Computed values

At the DFT-PBE level, B2 PtAl shows an average DOS within approximately ±0.2 eV of the Fermi level of 0.337 states/eV per atom and a mean carrier speed at the Fermi energy of 10.03 10⁵ m/s.
At the r2SCAN+rVV10 level, orthorhombic Ag1 Ir1 Mo4 Pt2 (space group Pmm2, no. 25) shows an average DOS within approximately ±0.2 eV of the Fermi level of 0.616 states/eV per atom.